[harmonic transition-state theory on r2SCAN+rVV10//rev-vdW-DF2] the reaction HCOOH* → HCOO* + H* on Ir(111) precovered with 2.9 PF3 per nm², 1.03 nm² cell (remark: the same calculation in rev-vdW-DF2 missed its lab check on clean surfaces' barriers): log10 of the forward rate constant in s⁻¹ (200 °C) = 10.0, log10 of the forward rate constant in s⁻¹ (300 °C) = 10.5, log10 of the forward rate constant in s⁻¹ (400 °C) = 10.9, log10 of the backward rate constant in s⁻¹ (300 °C, per site at unit coverages) = 4.1
[harmonic transition-state theory on optB88-vdW//rev-vdW-DF2] reaction Rh(hfac)(CO)2* → Rh(hfac)(CO)* + CO* on Rh(111) precovered with 2.5 CH3 per nm², 1.57 nm² cell, hfac: hexafluoroacetylacetonate (remark: the same calculation in rev-vdW-DF2 missed its lab check on clean surfaces' barriers; the search may have missed a lower arrangement of the layer; may be too fast, as any rise to the separated fragments isn't counted): log10 of the forward rate constant in s⁻¹ (200 °C) = 11.1, log10 of the forward rate constant in s⁻¹ (300 °C) = 11.5, log10 of the forward rate constant in s⁻¹ (400 °C) = 11.8, log10 of the reaction probability per collision from the gas (300 °C, if the layer doesn't block it) = 0.0